{"formula": "beta-trisilicon tetranitride", "case": "S substitutional on N, charge -3, on the N site with 3 Si at 1.73 to 1.74 Å, atom: N with 3 Si at 1.70 to 1.98 Å, 2.9 Å from the defect", "xc": "r2SCAN meta-GGA", "ground-state Bader charge of N [e]": -2.27, "change in N Bader charge relative to the perfect crystal [e]": 0.04}